First-principles data

formula; space group; theory; CIELAB lightness; CIELAB a*; color parameter b*; chroma in the CIE L*a*b* colour space
Li4LaCu3F12; Im-3, #204; r2SCAN+U; 29; 0.00; -1; 1
MgZrRuPt; F-43m, #216; r2SCAN; 74; 1; 2; 2
LaCu5Ga2; Immm; r2SCAN; 84; 4; 13; 14
Rh2TiAl; Fm-3m, #225; r2SCAN; 72; 6; -1; 6